Simulation summary

compound	system	theory	remark	isotropic hyperfine coupling constant of ¹⁷⁷Hf [MHz]	¹⁷⁷Hf dipolar HFC A<sub>dip</sub> (A∥ = A<sub>iso</sub> + 2A_dip) [MHz]
monoclinic hafnium oxide	pair made of Ti substituting for Hf and Sr substituting for Hf (Ti<sub>Hf</sub>–Sr<sub>Hf</sub>), charge -1, spin 1/2, about C1 symmetry, nucleus: Hf with 7 O at 1.98 to 2.31 Å, 2.2 Å from the atom with the most spin	HSE	this charge is never the stable one; the isotropic part lacks core polarization	-19.9	0.66